DFT results

GaZn3Ba4 [Pmm2, #25] by r2SCAN+rVV10 => ωp,a 3.46 eV, Drude plasma frequency for E ∥ b 2.09 eV, c-axis plasma frequency 1.23 eV, plasma frequency maximized over polarization directions 3.46 eV
D019 Ir3Mo by r2SCAN => formation enthalpy -0.36 eV/atom